DFT results

At the r2SCAN level, Al1 Pm1 Si1 (space group I4₁md) shows a bulk elastic modulus of 90 GPa.
At the the study of a defect (r²SCAN, against HSE06's band edges) level, an interstitial Cu atom in Ag1 Al1 Hg2 S4 (space group I4̄2m) shows a ΔH_f of the defect at E_F = E_VBM + E_g/2 in its most favorable growth limit of 0.35 eV and an interstitial formation energy at mid-gap (elemental reference) of 0.11 eV.
According to r2SCAN, Hf3 O1 Zr6 (space group Cmc2₁) has a bulk elastic modulus of 114 GPa.
According to r2SCAN, the (10-1) surface of Cu2Ta4O11 (space group C2/c) has an E_surf of 1.1 J m-2.
According to HSE06 with spin-orbit coupling where it matters, at 300 K, La1 N4 P1 Zn2 (space group I4̄2m) has a density of states effective mass for electrons m_de with the HSE06 hybrid functional of 0.33 m0.
At the DD-RSH-CAM with spin-orbit coupling level, Be1 Hg1 Se2 (space group I4̄2d) shows a calculated difference between the lowest direct and fundamental band gaps (E_dir − E_g) in DD-RSH-CAM of 0.00 eV.
At the r²SCAN+rVV10 level, Ga1 La3 Se2 (space group Immm) shows a net magnetic moment μ of 0.0 Bohr magnetons per atom.
According to r²SCAN+rVV10, Ni2Zn3Ge (space group Fd-3m) has an average volume per atom of 13 Å³ per atom.
At the r2SCAN level, Ca3 Cu4 Sn4(112) (space group Immm) shows an E_surf of 0.9 J m-2.
At the r²SCAN+U, at the ground state's structure level, Cs2NaGdCl6 (space group Fm-3m) shows an estimated energy of the trivalent cerium 5d state below the bottom of the conduction band of 0.95 eV.
According to r2SCAN, Al1 Si1 Tm1 (space group Cmcm) (remark: 4f levels left out) has a calculated energy band gap of 0.0 eV.
At the r2SCAN level, the (010) surface of Y5AsSe4 (space group Immm) shows a r2SCAN molecular adsorption energy of H₂ of -0.17 eV.
At the r2SCAN level, GaSbO4 (space group Cmmm) shows a bulk elastic modulus of 210 GPa.
According to r2SCAN, Nb1 O4 Sr2 (space group I4/mmm) has a modulus of rigidity (G) of 69 GPa and an E-modulus of 178 GPa.
According to r²SCAN+rVV10, BaBiSb (space group P21/m) has a net magnetic moment μ of 0.0 Bohr magnetons per atom.
According to r2SCAN, Cu1 Hf1 Se3 Tl1(010) (space group Cmcm) has an ionization potential (IP) of 3.9 eV.
According to r²SCAN+rVV10, Cu3 Lu1 Pt2(0001) (space group P6/mmm) has an E_surf of 2.0 J m-2.
According to r²SCAN+rVV10, a neutral vacancy on the Te sublattice in Ag1 Te2 Y1 (space group P4̄2₁m) has a ΔM_tot per vacancy of 0.00 μB.
At the HSE06 level, O11 Ta2 W2 (space group R3̄m) shows a calculated energy band gap of 4.3 eV.
According to r2SCAN, In3 Mg1 (space group Pm3̄m) has a ρ of 6.30 g/cm^3, an energy above the convex hull of competing phases of 15 meV per atom, an E_coh of 2.30 eV atom⁻¹ and a N(E_F) of 0.32 per eV per atom.
According to r2SCAN, Heusler Ni₂NbGa(331) (spin-restricted) has an E_surf of 2.0 J m-2.
At the r²SCANh level, Al2 Ge1 S1 (space group I4̄2d) shows an E_f of -0.5 eV atom⁻¹.
At the r2SCAN level, C5 Ti6(131) (space group C2/m) shows an E_vac − E_F of 4.0 eV.
At the r²SCAN+U level, Cu16 Ir1 O32 Y7 (space group C2) shows a bulk elastic modulus of 166 GPa.
At the r²SCAN+U level, NaLi23Mn4Cl32 (space group C2/m) shows an average volume per atom of 18 Å³ per atom.
At the r2SCAN level, Mo1 O54 Zr26 (space group Fm3̄m) shows an average volume per atom of 11 Å³ per atom.
At the r2SCAN level, Ge2 Lu2 O7 (space group C2/m) shows a ρ of 6.76 g/cm^3, an energy above the convex hull of competing phases of 28 meV per atom and an E_coh of 6.11 eV atom⁻¹.
At the r2SCAN level, Ba1 Nb2 O6 Sr1 (space group Fm3̄m) shows a net magnetic moment μ of 0.0 Bohr magnetons per atom.
At the r2SCAN level, B4 La1 Ru4 (space group P4₂/n) shows a bulk elastic modulus of 235 GPa.
According to the study of a defect in HSE06 (with r²SCAN's lattice and size correction), Ge on In's site in InTa7O19 (space group P-6c2) has an E_A − E_VBM of the defect (HSE06) of 1.90 eV, a deepest defect energy level above the VBM or below the CBM, whichever is closer (DFT-HSE06) of 1.72 eV and a germanium donor binding energy below the conduction band edge with the HSE06 hybrid functional of 1.72 eV.
At the HSE06 level, La2MgRuO6 (space group R-3) shows a calculated energy band gap of 1.9 eV.
According to r2SCAN, La1 Pd1 Sn1(0001) (space group P6₃/mmc) (remark: perhaps lowered by a distortion) has an E_surf of 0.9 J m-2.